First-principles data

[r2SCAN] tetragonal Ag8Si in I4/mmm: Im ε_inter at ħω = 3 eV = 4.1, Im ε_inter at ħω = 5 eV = 4.1
[r2SCAN] rhombohedral Sr3YPd8 in R3m: Im ε_inter at ħω = 0.5 eV = 27, Im ε_inter at ħω = 0.75 eV = 30, Im ε_inter at ħω = 1 eV = 31, Im ε_inter at ħω = 1.25 eV = 27, Im ε_inter at ħω = 1.5 eV = 25, Im ε_inter at ħω = 2 eV = 20
[r2SCAN] tetragonal SrIrSiN in P4/nmm: Im ε_inter at ħω = 0.5 eV = 5.0, Im ε_inter at ħω = 0.75 eV = 24, Im ε_inter at ħω = 1 eV = 15, Im ε_inter at ħω = 1.25 eV = 6.2, Im ε_inter at ħω = 1.5 eV = 7.1, Im ε_inter at ħω = 2 eV = 8.7
[r2SCAN] hexagonal BaMg6Ga4 in P-6m2: Im ε_inter at ħω = 3 eV = 14, Im ε_inter at ħω = 5 eV = 2.5